{"formula": "ZnInAsSe", "sg": "R3m", "case": "(11-20) surface, 16.7 Å film", "xc": "DFT (PBEsol)", "ionization potential (IP) [eV]": 5.12}
{"formula": "In₂GaAlSe₆(001) surface", "sg": "#15", "case": "d_slab = 10.5 Å", "xc": "HISS", "ionization potential (IP) [eV]": 6.89}
{"formula": "BaReF₆(11-20) surface", "sg": "#166", "case": "d_slab = 11.2 Å", "xc": "r2SCAN meta-GGA", "ionization potential (IP) [eV]": 5.96}
{"formula": "MgPb₂Se₃(10-10) surface", "sg": "#164", "case": "d_slab = 3.6 Å", "xc": "DFT (PBEsol)", "ionization potential (IP) [eV]": 4.73}
{"formula": "BiAs₃(0001) surface", "sg": "#166", "case": "d_slab = 3.7 Å", "xc": "DFT-LDA", "ionization potential (IP) [eV]": 5.28}
{"formula": "Sb₃AsSe₆", "sg": "#11", "case": "2D sheet, 2 layers thick", "xc": "r2SCAN+D4", "ionization potential (IP) [eV]": 4.99}
{"formula": "Cs₂HfCl₄Br₂(100) surface", "sg": "#12", "case": "d_slab = 19.1 Å", "xc": "TM", "ionization potential (IP) [eV]": 6.15}
{"formula": "InAlAsSb(11-20) surface", "sg": "#160", "case": "d_slab = 8.6 Å", "xc": "r2SCAN meta-GGA", "ionization potential (IP) [eV]": 5.10}
{"formula": "CuAsF₅", "sg": "#15", "case": "2D sheet, 1-layer-thick film", "xc": "DFT-LDA", "remark": "not the ground state; doubtful: the k-points may have missed a band edge, or a crossing of bands", "ionization potential (IP) [eV]": 8.19}
{"formula": "SrMg2O3", "sg": "Immm", "case": "(010) surface, 6.2 Å film", "xc": "DFT (PBEsol)", "ionization potential (IP) [eV]": 3.98}
{"formula": "InP(001) surface", "sg": "#136", "case": "d_slab = 6.2 Å", "xc": "vdW-DF3-opt2", "ionization potential (IP) [eV]": 5.25, "lab value": "InP (F-43m): ionisation energy = 5.75 eV"}
{"formula": "InGa2Sb3", "sg": "Cmc21", "case": "(110) surface, 13.0 Å film", "xc": "r2SCAN+rVV10", "ionization potential (IP) [eV]": 4.77}
{"formula": "Sb₆S₂Se₂Te₅", "sg": "#12", "case": "2D sheet, 1-layer-thick film", "xc": "HISS", "remark": "doubtful: this k-mesh is coarse for a metal", "ionization potential (IP) [eV]": 5.50}
{"formula": "Mg2Cd3Se2Te3", "sg": "Imm2", "case": "(100) surface, 4.5 Å film", "xc": "r2SCAN+rVV10", "ionization potential (IP) [eV]": 5.83}
{"formula": "ordered Hg₀.₅Zn₀.₅S(010) surface", "sg": "#26", "case": "d_slab = 6.9 Å", "xc": "r2SCAN meta-GGA", "ionization potential (IP) [eV]": 5.92}
{"formula": "In₃GaTeSe₃", "case": "2D sheet", "xc": "vdW-DF-cx", "remark": "doubtful", "ionization potential (IP) [eV]": 5.92}
{"formula": "ordered GaP₀.₂As₀.₈(100) surface", "sg": "#44", "case": "d_slab = 7.9 Å", "xc": "r2SCAN meta-GGA", "ionization potential (IP) [eV]": 5.28}
{"formula": "ordered In₁.₅Al₀.₅O₃(11-20) surface", "sg": "#187", "case": "d_slab = 3.4 Å", "xc": "HSE06 hybrid DFT", "ionization potential (IP) [eV]": 7.56}
{"formula": "delafossite ScAgO2", "sg": "R-3m", "case": "(11-20) surface, 8.0 Å film", "xc": "MGGAC", "ionization potential (IP) [eV]": 4.93}
{"formula": "InGaAl₂O₆(001) surface", "sg": "#15", "case": "d_slab = 5.2 Å", "xc": "r2SCAN+D3(BJ)", "ionization potential (IP) [eV]": 6.94}
{"formula": "In₂Ga₂STe₅(010) surface", "sg": "#8", "case": "d_slab = 8.3 Å", "xc": "DFT (PBEsol)", "ionization potential (IP) [eV]": 5.36}
{"formula": "GaAl₃N₂P₂(010) surface", "sg": "#8", "case": "d_slab = 5.2 Å", "xc": "MS-PBEl", "ionization potential (IP) [eV]": 5.37}
{"formula": "BeHg₅Te₆(010) surface", "sg": "#8", "case": "d_slab = 20.2 Å", "xc": "HSE06 hybrid DFT", "ionization potential (IP) [eV]": 5.29}
{"formula": "ordered Cd₀.₅Hg₀.₅Te", "case": "(001) surface slab, slab thickness of about 12 Å, indexed in the ordered cell, Te atoms nearest the surface replaced with Se", "xc": "HSE12s", "ionization potential (IP) [eV]": 5.29}
{"formula": "ordered GaP₀.₅Sb₀.₅(11-20) surface", "sg": "#156", "case": "d_slab = 6.1 Å", "xc": "HSE06 hybrid DFT", "ionization potential (IP) [eV]": 5.45}
{"formula": "Sn₄PtS₈Se₂", "sg": "#8", "case": "2D sheet, 2 layers thick", "xc": "OFR2", "remark": "doubtful: the reference from which the result counts may be unsound", "ionization potential (IP) [eV]": 6.12}
{"formula": "LiLuTe₂(11-20) surface", "sg": "#164", "case": "d_slab = 4.2 Å", "xc": "r2SCAN meta-GGA", "ionization potential (IP) [eV]": 5.95}
{"formula": "CuPS(010) surface", "sg": "#62", "case": "d_slab = 3.5 Å", "xc": "r2SCAN meta-GGA", "ionization potential (IP) [eV]": 5.33}
{"formula": "At₂Br", "sg": "#5", "case": "2D sheet, 1-layer-thick film", "xc": "TASK", "ionization potential (IP) [eV]": 6.16}
{"formula": "Cd₃Zn₂S₃Se₂(100) surface", "sg": "#44", "case": "d_slab = 6.0 Å", "xc": "DFT (PBEsol)", "ionization potential (IP) [eV]": 5.53}
{"formula": "RbBi₂Br₇(100) surface", "sg": "#2", "case": "d_slab = 14.7 Å", "xc": "HISS", "ionization potential (IP) [eV]": 7.50}
{"formula": "anticotunnite Li₂O(001) surface", "case": "d_slab = 5.8 Å", "xc": "DFT (PBEsol)", "ionization potential (IP) [eV]": 3.58}